ωB97M-V//ωB97X-D3(BJ) gives the gas-phase dissociation MoF5(hmds)⁻ → MoF5⁻ + hmds (hmds: bis(trimethylsilyl)amido) (remark: not checked against measurements) a 0 K dissociation energy of 2.68 eV.
ωB97M-V//ωB97X-D3(BJ) gives WF5(NiPr2)⁻(g) → WF5(g) + NiPr2⁻(g) (remark: not checked against measurements) a 0 K dissociation energy of 4.87 eV.